According to r²SCAN+rVV10, C6H5AsN2S2 in P-1, no. 2 has a Pugh ratio (K/G) of 2.63, a speed of longitudinal sound waves of 2.97 km s⁻¹, a S-wave velocity V_S of 1.49 km s⁻¹, a Debye velocity of 1.68 km s⁻¹, a θ_D of 215 K and a glass limit of κ_lat of 0.62 W m⁻¹ K⁻¹.